{"formula": "HfCoAl2", "sg": "No. 123", "case": "neutral interstitial B (B(i)), 32-atom host supercell, chemical potentials taken from the elemental phases", "xc": "PET-OMat-S (machine-learned potential)", "E_f [eV]": 0.48}
{"formula": "La4Si2Sb", "sg": "I-42d", "case": "Ge substituting for Si, 1 in 8", "xc": "r²SCAN", "substitutional energy [eV]": -0.48}
{"formula": "orthorhombic LaTiO3", "sg": "Pnma", "xc": "r²SCAN", "density of electronic states g(E) within roughly 0.4 eV on either side of the Fermi level [states/eV per atom]": 0.477}
{"formula": "CrP2", "case": "(100) film, about 7 Å thick, with W for the outermost Cr", "xc": "MS0", "electron work function [eV]": 4.63}